Simulation summary

Within r2SCAN, the 193Ir Mössbauer effect in Nb₄Ir₅Zn [P4/mmm] is found to have a mean IS (vs. metallic Ir) of 0.82 mm/s. The 193Ir Mössbauer spectrum of Y2VIr4Si3 [P-4m2] was studied in r2SCAN, where its mean IS (vs. metallic Ir) equals 0.88 mm/s. Within r2SCAN, the 193Ir Mössbauer effect in YIr₂Ga₂ [P4/nmm] is found to have a mean IS (vs. metallic Ir) of 0.50 mm/s. Within r2SCAN, the 193Ir Mössbauer effect in Y₆RhIr₅ [Cmmm] is found to have a mean IS (vs. metallic Ir) of 1.43 mm/s. The 193Ir Mössbauer effect in Nb₂CoIr₉ [P4/mmm] was studied in r2SCAN, where its mean IS (vs. metallic Ir) equals 0.51 mm/s. Within r2SCAN, the 193Ir Mössbauer effect in CrCoIr₂ [Amm2] is found to have a mean IS (vs. metallic Ir) of 0.93 mm/s. Within r2SCAN, the 193Ir Mössbauer effect in Ti₂FeNiIr₂Al₂ [P-4m2] is found to have a mean IS (vs. metallic Ir) of 1.29 mm/s. Within r2SCAN, the 193Ir Mössbauer effect in VNi₂Ir₈ [C2/m] is found to have a mean IS (vs. metallic Ir) of 0.52 mm/s. The 193Ir Mössbauer spectrum of NiRh12Ir3 [P4/mmm] was studied in r2SCAN, where its mean IS (vs. metallic Ir) equals 0.70 mm/s. The 193Ir Mössbauer effect in CeIr₅ [P6/mmm] was studied in r2SCAN, where its mean IS (vs. metallic Ir) equals 0.90 mm/s. The 193Ir Mössbauer effect in WIr₃Ga₂ [P4/mmm] was studied in r2SCAN, where its mean IS (vs. metallic Ir) equals -0.24 mm/s. The 193Ir Mössbauer effect in Ti₂CrNiIr₂Al₂ [P-4m2] was studied in r2SCAN, where its mean IS (vs. metallic Ir) equals 1.05 mm/s.